r2SCAN meta-GGA run on hexagonal Rh2Mg3Ba (P6/mmm) finished: intraband plasma frequency = 3.52 eV, r.m.s. Fermi speed = 5.15 ×10⁵ m/s, bulk resistivity × electron mean free path = 22.2 ×10⁻¹⁶ Ω m², minimum plasma frequency = 2.53 eV, largest principal plasma frequency = 4.93 eV, resistivity–mean free path product along the best axis = 12.5 ×10⁻¹⁶ Ω m²
r2SCAN+rVV10 run on monoclinic Al(NO3)3·6H2O (C2/c) finished: mean atoms-in-molecules (AIM) charge on N = 0.89 e, mean atoms-in-molecules (AIM) charge on H = 0.66 e, mean atoms-in-molecules (AIM) charge on Al = 2.62 e, mean atoms-in-molecules (AIM) charge on O = -0.88 e
r2SCAN meta-GGA run on rhombohedral Nb6Sr7O21 (R-3) finished: volume-normalised absorption cross-section of a small spherical particle in water over 400–700 nm = 0.38 μm²/μm³, volume-normalised absorption cross-section of a small spherical particle in water over 700–1350 nm = 19 μm²/μm³
r2SCAN+rVV10 run on triclinic C22H24Cl4Cu2N6S2 (P-1) finished: ΔHf = -0.1 eV/atom
r2SCAN+rVV10 run on monoclinic C4H2CoN2O5S (P21) finished: C46 = -0.3 GPa
r2SCAN+U+rVV10 run on Ag3MoCl7 (Cm) finished: minimum molybdenum–chlorine bond distance d_min = 2.34 Å, minimum silver–chlorine bond distance d_min = 2.48 Å
HSE06 hybrid DFT run on orthorhombic MnCd3Te4 (Pmm2) finished: computed smallest valence-to-conduction band separation at the same k-point = 2.01 eV, computed Eg (with SOC) = 1.81 eV
r2SCAN meta-GGA run on TiTaZn (Cmme) finished: D(EF) = 0.85 per eV per atom
r2SCAN meta-GGA run on Sr2Ag6Zn (P-3m1) finished: B0 = 59 GPa
r2SCAN meta-GGA run on tetragonal Ag2Pd5Fe (I4/mmm) finished: Fe 3d projected DOS at the Fermi level (states/eV per Fe atom) = 0.41, Pd 4d projected DOS at the Fermi level (states/eV per Pd atom) = 0.62, Ag 4d projected DOS at the Fermi level (states/eV per Ag atom) = 0.061
r2SCAN meta-GGA run on tetragonal Ga2InIr2 (P4/mbm), Ir-193 Mossbauer data finished: Ir IS vs. Ir metal = -0.53 mm/s
r2SCAN+rVV10 run on BaBi3 (Pm-3m) finished: Vzz at the Ba nucleus = 0.00 ×10²¹ V/m², Vzz at the Bi nucleus = 61.0 ×10²¹ V/m², bismuth electric field gradient (EFG) asymmetry parameter = 0.00, magnitude of the Bi quadrupole coupling constant = 623 MHz, Bi NQR frequency ν_NQR (highest line) = 104 MHz
r2SCAN+U run on orthorhombic TiFeF6 (Immm) finished: hole effective mass along c = 9.1 m_0, a-axis hole mass mh,a = 19 m_0, hole effective mass along b = 21 m_0
r2SCAN meta-GGA run on monoclinic Gd3La13O24 (C2) finished: absolute difference between majority- and minority-spin VBM energies = 0.02 eV, CBM offset between the two spin channels = 0.02 eV
r2SCAN meta-GGA run on orthorhombic Mn2LaSiC (Cmcm) finished: La 5d projected DOS at the Fermi level (states/eV per La atom) = 0.31, La 4f projected DOS at the Fermi level (states/eV per La atom) = 0.055, Mn 3d projected DOS at the Fermi level (states/eV per Mn atom) = 0.55, Si 3p projected DOS at the Fermi level (states/eV per Si atom) = 0.20, C 2p projected DOS at the Fermi level (states/eV per C atom) = 0.20
r2SCAN meta-GGA run on tetragonal Ga2Ir2Sr (P4/nmm) finished: Vzz at the Sr nucleus = -0.26 ×10²¹ V/m², strontium electric field gradient (EFG) asymmetry parameter = 0.00, magnitude of the Sr quadrupole coupling constant = 1.88 MHz, Sr NQR frequency ν_NQR (highest line) = 0.314 MHz
r2SCAN meta-GGA run on monoclinic Th4P3N2 (C2/m) finished: perceptual lightness L* = 65, CIELAB a* = -1, b* value = -1, C* (CIELAB color) = 1
HSE06 hybrid DFT run on tetragonal ThInNS2 (P4/nmm) finished: computed smallest valence-to-conduction band separation at the same k-point = 1.29 eV, computed Eg (with SOC) = 1.17 eV, computed smallest same-k valence-to-conduction gap with SOC = 1.18 eV
r2SCAN+rVV10 run on orthorhombic ZrBi2S5 (Cmcm) finished: me*[100] = 0.38 m_0, effective mass of electrons along the crystallographic b axis = 1.1 m_0, c-axis electron effective mass = 3.8 m_0
r2SCAN meta-GGA run on cubic WMn2Si (Fm-3m) finished: mean atoms-in-molecules (AIM) charge on Mn = -0.08 e, mean atoms-in-molecules (AIM) charge on W = 0.38 e, mean atoms-in-molecules (AIM) charge on Si = -0.21 e
r2SCAN meta-GGA run on monoclinic Rh4Ni8Co (C2/m) finished: atomic volume = 12 Å³ per atom
r2SCAN+rVV10 run on triclinic C18H8B2N4S4 (P-1) finished: me* at 7° from b = 3.7 m_0, electron effective mass at 12° from the normal to the ab plane = 13 m_0, electron effective mass at 2° from the normal to the bc plane = 40 m_0
r2SCAN+rVV10 run on (C2H5N4)(NO3) (Cc) finished: C11 = 44.8 GPa, C12 = 13.8 GPa, C13 = 13.2 GPa, C22 = 18.6 GPa, C23 = 17.3 GPa, C33 = 28.0 GPa
r2SCAN meta-GGA run on monoclinic Ga3Pt2Mg2 (C2/m) finished: width of the photon-energy range with hyperbolic dispersion = 0.00 eV, interband ε2 averaged over 800–2500 nm = 27